Within ωB97M-V//PBE0-D3(BJ), the gas-phase reaction Cu(NEt2) → CuH + EtN=CHMe (remark: not checked against measurements) is found to have a reaction enthalpy at 298 K of 48.2 kJ/mol, a reaction Gibbs free energy at 298 K and 1 bar of 2 kJ/mol, a reaction Gibbs free energy at 500 K and 1 bar of -30 kJ/mol and a reaction Gibbs free energy at 700 K and 1 bar of -62 kJ/mol. Within HSE06-D3//r²SCAN+rVV10, CF2 on hydroxyl-covered monoclinic HfO2 (-111) with μ1-OH, bridging OH and H2O densities of 2.3, 2.3 and 2.3 nm⁻², respectively (molecular adsorption, coverage 0.76 nm⁻²) (remark: not checked against measurements; at best metastable, as a reacted form is lower in r2SCAN+rVV10; a bond of the surface opens) is found to have an Ead (negative values indicate attraction to the surface) of -1.46 eV. an isolated Te⁰–Tl⁰ atom pair (lowest state found, V(r)/(Z_1Z_2e²/4πε_0r)) was studied in scalar-relativistic r²SCAN (remark: not checked against measurements), where its screening function at an interatomic distance of 0.9 Å equals 0.00852, its screening function at an interatomic distance of 1 Å equals 0.00601 and its screening function at an interatomic distance of 1.1 Å equals 0.00422. an O vacancy capturing one H in amorphous In-Zn-O (In:Zn = 1:3) was studied in HISS (remark: a learned potential made the glass; not checked against measurements; only 10 of 21 sites gave a value; in r2SCAN it would probably ionise first at some sites), where its σ of the lowest single-hop Em over sites (H transfer from metal to metal, charge +1) equals 0.67 eV. Within r²SCAN+rVV10, the ligand transfer F* + HBr → Br* + HF, which hands Br to a top Zn atom (originally bonded to 4 F and 1 O) on fluorinated wurtzite ZnO(10-10), with 11.9 F per nm² (1.34 nm² cell) (remark: this method missed its lab check on barriers; a higher saddle may lie on the way; the saddle covers only a later part of the step; the saddle covers only part of the step; the surface is metastable, as it has a lower form) is found to have an energy barrier of the back reaction from the adsorbed products of 0.63 eV. the gas-phase dissociation Si(iPr)Cl2⁺ → Si(iPr)Cl⁺ + Cl was studied in ωB97M-V//ωB97X-D3(BJ) (remark: not checked against measurements), where its dissociation energy at 0 K equals 4.51 eV. Within PBE0-D3(BJ), the gas-phase reaction WO2(OiPr)2 → WO2H(OiPr) + Me2CO (remark: not checked against measurements) is found to have a reaction enthalpy at 298 K of 173.0 kJ/mol and a ΔrS(298 K, 1 bar) of 193 J/(mol K). Within transition-state theory on ωB97M-V//r²SCAN+rVV10, the reaction NH2* + imidazole → N2C3H3* + NH3 on non-crystalline Si3N4 with 4.3 surface NH2 and 4.3 surface NH per square nanometer (1.16 nm² slab cell, gas phase at 10 Pa) (remark: r2SCAN+rVV10 missed its lab check on sticking probabilities; its edge-sharing tetrahedra may be unusually reactive; one patch of a glass that a learned potential made; other bonds change too; the slab has a lower form; with estimated vibrations) is found to have an Arrhenius activation energy referenced to the adsorbed state at 250 °C of 1.65 eV, a common logarithm of the forward reaction rate coefficient (per second, from the adsorbed state) at 250 °C of -3.6, a base-10 logarithm of the reverse rate coefficient in s⁻¹ at 250 °C of -0.1 and a log10 of the reaction probability at 250 °C of -12.6. CaNi2Si2 [I4/mmm] was studied in RPBE + Boltzmann transport (remark: the same calculation in r2SCAN missed its lab check), where its λa at 295 K, electron mean free path from (ρλ)_a/ρph,a equals 6.32 nm, its electron mean free path in the c direction at 295 K, as the ρλ product over the electron-phonon resistivity equals 8.97 nm, its a-axis electron mean free path at 295 K (current-weighted average) equals 6.92 nm and its current-weighted electron MFP along c at 295 K equals 9.43 nm. Within r²SCAN+rVV10, the reaction GeH3SiH3(g) → GeH3* + SiH3* (dissociative adsorption) at two neighbouring rebonded atoms at a step's foot (bare Si and bare Si) on 2×1-reconstructed Si(001) with rebonded SB steps, otherwise H-terminated (4.73 nm² slab cell) (remark: not checked against measurements; other bonds change too; the product isn't quite the equation's) is found to have a reaction energy ΔE, separated reactants → product of -1.37 eV. Within LAK on r²SCAN geometries, a Ga atom (bonded to 4 O; 2.43 Å from the defect) at an O vacancy holding two H (charge +2; as one H on metal and a hydroxyl; the missing O was bonded to 1 In and 3 Ga; nearest metals Ga at 1.9 Å, Ga at 2.2 Å, Ga at 2.3 Å, In at 2.5 Å and Ga at 3.6 Å) in amorphous indium gallium oxide with an atomic In:Ga ratio of 1:5 (remark: such values missed their lab check; a learned potential made the glass) is found to have a ⁷¹Ga quadrupole coupling C_Q (eQV_zz/h) of -20.4 MHz. Ga-site As in gallium(III) nitride (GaN) (charge state +2, free-carrier scattering neglected, defect concentration 1 × 10²⁰ cm⁻³) was studied in PBEsol (partly with r²SCAN force constants) + T-matrix and Boltzmann transport (remark: the same calculation in r2SCAN missed its lab check on dopants that give free carriers; the defect's scattering is probably a little low), where its average phonon-defect scattering rate at 1 THz equals 0.0085 ns⁻¹, its average phonon-defect scattering rate at 1.5 THz equals 0.049 ns⁻¹, its average phonon-defect scattering rate at 2 THz equals 0.18 ns⁻¹, its average phonon-defect scattering rate at 3 THz equals 1.4 ns⁻¹, its average phonon-defect scattering rate at 4 THz equals 9.1 ns⁻¹ and its average phonon-defect scattering rate at 6 THz equals 32 ns⁻¹. Within transition-state theory with Eckart tunneling on CCSD(T)//ωB97X-D3(BJ), the gas-phase conversion of TiCl4 to Ti(NH2NH)Cl3 via protonolysis by N2H4 with release of HCl (remark: the same calculation in ωB97M-V missed its lab check on rates; its basis overbinds saddles with such heavy atoms, so the barrier is probably too low) is found to have a log10(k∞/cm³ molecule⁻¹ s⁻¹) at 100 °C of -16.4, a log10(k∞/cm³ molecule⁻¹ s⁻¹) at 200 °C of -16.0, a log10(k∞/cm³ molecule⁻¹ s⁻¹) at 300 °C of -15.6 and a log10(k∞/cm³ molecule⁻¹ s⁻¹) at 400 °C of -15.4. Within PBEsol, Al-site Si in zinc-blende aluminium phosphide (net charge +1 e) is found to have a distance between Si and its 4 nearest P neighbours of 2.29 Å and a spring constant along the Si–P axis for each of the 4 nearest P atoms of 7.0 eV/Å². The (5 3 -1) surface plane of copper (Cu) [Fm-3m] (unreconstructed (110) vicinal) was studied in LDA on rescaled PBEsol geometries (remark: not checked against measurements), where its surface energy equals 2.15 J m⁻². Within transition-state theory on r²SCAN+rVV10, the reaction Ru(chd)(CO)3 → Ru(chd)(CO)2* + CO (Ru(chd)(CO)3 = tricarbonyl(1,3-cyclohexadiene)ruthenium) at a full inhibitor layer of butylphosphonic acid (bound by BuPO3H2 + OH* → PC4H10O3* + H2O; 3.4 per nm²), less one molecule per cell, on a-SiO2 (4.1 OH/nm²) (1.45 nm² slab cell, gas phase at 10 Pa) (remark: not checked against measurements; from a constrained structure, not a true saddle; one patch of a glass that a learned potential made; the slab has a lower form; with estimated vibrations) is found to have a lg(A/s⁻¹) for the forward reaction of the adsorbed reactant, T = 250 °C of 13.9 and a common logarithm of the forward reaction rate coefficient (per second, from the adsorbed state) at 250 °C of -7.3. Within r²SCAN on r²SCAN+rVV10 geometries, the reaction Si-O + HF → Si-F + H-O of one molecule with one Si-O bond in phosphosilicate glass with one P to eight Si (modelled as Si32P4O74) (at one 1.63 Å bond picked for a low transition state, with the attacked Si bonded to 4 O, and the leaving O to 2 Si at an angle of 127° to the bond) (remark: not checked against measurements; the glass is a bond-switching model) is found to have a pre-reactive complex energy relative to the separated reactants (free molecule and empty glass) of -0.34 eV. SiI on the Si-terminated (110) surface of Mo5Si3 was studied in rev-vdW-DF2, where its d(Si_ads–Mo_surf), shortest equals 2.42 Å, its shortest Si_ads–Si_surf distance equals 2.62 Å and its d_Si–I of the adsorbed species equals 2.45 Å. F in an interstitial position in rutile titania (chemical potentials referenced to the elemental phases) was studied in r²SCAN with HSE06 band edges (remark: a lower state may be missing; the guest may have taken a host atom's site; not checked against measurements), where its midgap formation energy equals 0.09 eV and its ground-state defect charge for EF − EV = Eg/2 equals 1 e. A C atom (in C2H6N; bonded to 3 H and N; one of 2 alike) of the adsorbed product of the step Ge-H* + SiMe3(NMe2) → Ge-NMe2* + SiHMe3 on Ge(100)-(2×1), with one H on each dimer atom (coverage 0.78 per nm²) was studied in r²SCAN+rVV10 (remark: the product may have lower forms), where its d_min(C–H) equals 1.09 Å, its largest bonded C–H distance equals 1.10 Å, its bonded C–N distance equals 1.45 Å and its height along the surface normal, measured from the adsorbate-free slab's topmost heavy atom equals 2.7 Å. wurtzite GaN doped with 25% Sc on the cation sites ((0001) thin film under +1% biaxial strain, one quasirandom Ga36Sc12N48 supercell) was studied in r2SCAN (remark: not checked against measurements), where its electromechanical coupling coefficient k_t² equals 9.2 %. The reaction CH3O3S* → CH3O2S* + O* at a full inhibitor layer of methanesulfonic acid (bound by MeSO3H → CH3SO3* + ½ H2; 6.1 per nm²) on clean W(110) surface (lateral cell area: 1.48 nm²) was studied in optB88-vdW//r²SCAN+rVV10 (remark: r2SCAN+rVV10 missed its lab check on layers' densities and losses; the products may lie far above their lowest places), where its ΔE_rxn to the adsorbed products equals -0.98 eV. wurtzite GaN doped with 4.17% La on the cation sites (fully relaxed, single Ga46La2N48 SQS) was studied in r²SCAN+rVV10 (remark: not checked against measurements), where its electromechanical coupling coefficient k_t² equals 1.9 %. The reaction [C6H5N]H* + Hf(NMe2)4 → [C6H5N]Hf(NMe2)3* + HNMe2 (Hf(NMe2)4 = tetrakis(dimethylamido)hafnium) at a full inhibitor layer of aniline (bound by aniline + OH* → C6H6N* + H2O; 2.7 per nm²), less one molecule per cell, on native oxide of molybdenum, modeled as amorphous MoO3 with 4.1 OH per nm² (lateral cell area: 1.46 nm²) was studied in rev-vdW-DF2//r²SCAN+rVV10 (remark: not checked against measurements; a higher saddle may lie on the way; a structure isn't fully relaxed; from a constrained structure, not a true saddle; its electronic state is in doubt; one patch of a glass that a learned potential made), where its transition-state energy relative to the separated reactants equals -0.35 eV and its activation energy from the adsorbed state equals 1.13 eV. N_Se in freestanding 1L WSe2 (2H phase, biaxial strain ε = +4%) was studied in r²SCAN+rVV10 (remark: such values missed their lab check), where its (+/0) thermodynamic transition level above the valence band edge equals -0.07 eV, its donor ionization energy (+/0) equals 1.18 eV, its (+1/0) transition level referenced to vacuum equals -5.47 eV, its acceptor ionization energy (0/-) equals 0.75 eV, its (0/-) thermodynamic transition level below the conduction band edge equals 0.37 eV and its (0/-1) transition level referenced to vacuum equals -4.65 eV. the abstraction Ga(CH3)3(g) + H(g) → Ga(CH2)(CH3)2(g) + H2(g) was studied in transition-state theory with Eckart tunneling on ωB97M-V//ωB97X-D3(BJ), where its log10(k∞/cm³ molecule⁻¹ s⁻¹) at 100 °C equals -14.6, its log10(k∞/cm³ molecule⁻¹ s⁻¹) at 200 °C equals -13.8, its log10(k∞/cm³ molecule⁻¹ s⁻¹) at 300 °C equals -13.2 and its log10(k∞/cm³ molecule⁻¹ s⁻¹) at 400 °C equals -12.7. An O atom (neighbours Ga at 1.78 Å (which has 4 O), Zn at 1.89 Å (4 O), Zn at 1.96 Å (6 O); 3.32 Å from the defect) at an O vacancy (charge +2; the missing O was bonded to 1 Ga and 2 Zn; nearest metals Ga at 2.0 Å, Ga at 3.0 Å, Zn at 3.0 Å, Zn at 3.0 Å and Ga at 3.1 Å) in amorphous InGaZnO4 (cooled at 270 K/ps) was studied in r2SCAN (remark: such values missed their lab check; a learned potential made the glass; includes a lasting rearrangement of the glass), where its ¹⁷O quadrupole coupling C_Q (eQV_zz/h) equals 5.66 MHz and its electric-field-gradient (EFG) asymmetry η equals 0.24. An In atom (neighbours O at 2.11, 2.15, 2.17, 2.23 and 2.25 Å; H at 1.93 Å; nearest metal In at 3.09 Å; 1.93 Å from the defect) at an O vacancy holding one H (charge +1; as H on metal; the missing O was bonded to 2 In and 2 Ga; nearest metals Ga at 2.1 Å, In at 2.2 Å, In at 2.2 Å, Ga at 2.4 Å and In at 3.5 Å) in amorphous 3:2:1 indium-gallium-zinc oxide was studied in r2SCAN (remark: such values missed their lab check, which had only other elements; a learned potential made the glass), where its ¹¹⁵In quadrupolar coupling constant C_Q equals 79 MHz and its electric-field-gradient (EFG) asymmetry η equals 0.85. Al on Sn's site next to F on O's site in rutile SnO2 [P42/mnm] (in its lowest form at each charge) was studied in DD-r²SCAN (remark: the supercell may bias an open shell's anisotropy; not checked against measurements), where its lowest eigenvalue of the elastic dipole tensor in charge state +1, with the Fermi level at the VBM (positive for lattice expansion) equals -17.9 eV, its elastic dipole tensor, middle principal component, q = +1, EF at VBM, positive if the defect expands the lattice equals -10.8 eV and its largest principal elastic dipole component, q = +1, Fermi level referenced to and set at the VBM (positive sign for lattice dilation) equals 2.8 eV. Nb5Te4 [I4/m] (r2SCAN structure) was studied in HSE06 + Boltzmann transport with a constant relaxation time (remark: the same calculation in r2SCAN missed its lab check on Hall coefficients for a constant mean free path; the mean Hall coefficient's sign depends on the scattering that is assumed), where its ordinary RH at 295 K (H ∥ a, low-field limit, negative if electron-like) equals -1.60 ×10⁻¹⁰ m³/C, its RH (ordinary, B → 0, B ∥ c, T = 295 K, negative if electron-like) equals -4.68 ×10⁻¹⁰ m³/C and its ordinary ⟨RH⟩ (295 K, B → 0, orientation average) equals -2.62 ×10⁻¹⁰ m³/C. B1-phase Al0.83Sc0.17N with Y occupying 2.08% of cation sites (fully relaxed, single Al39Sc8YN48 SQS) was studied in HSE06 on r²SCAN+rVV10 geometries (remark: the same calculation in r2SCAN+rVV10 missed its lab check), where its total energy relative to the wurtzite structure equals 221.1 meV per formula unit. near-interface O vacancy in Al2O3/GaN(0001) (amorphous Al2O3 on GaN(000-1) (N face), interface no. 2, 2.9 Å from the interface into the Al2O3, site with 3 Al nearest neighbours) was studied in HISS (remark: one site in one model; shallow levels aren't counted; includes a wider rearrangement of the stack; a lower structure may be missing), where its stable charge state q at EF = EV (GaN) equals 2 e and its charge state with the lowest formation energy for EF at the CBM of GaN equals 0.00 e.